{"formula": "ScGeSbSe4", "sg": "Cmme", "xc": "GGA-PBE", "formation energy [eV per atom]": -0.64}
{"formula": "Al2CoTa", "sg": "P4/mmm", "xc": "GGA-PBEsol", "remark": "doubtful", "spin polarisation near the Fermi level [%]": -14.82, "largest spin moment on one atom [μB]": 0.279}